First-principles data

[PBEsol ΔSCF on r²SCAN+rVV10 geometries] a-SiO₂ with OH coverage of 4.1 nm⁻², C atom (in C7H18NSi, which has no bond to the surface; bonded to 3 H and Si; one of 3 alike) of reacted trimethyl(pyrrolidino)silane (turned into C7H18NSi (with H from the slab, with no bond to the surface)), coverage 0.69 per nm² (remark: its lab check passed, but had no case like this; one small patch, and a learned potential made the glass; the surface is metastable, as it has a lower form; other products may be lower): C 1s core ionization energy (relative to the vacuum level of the surface with no adsorbate, calibrated using one experimental peak) = 290.43 eV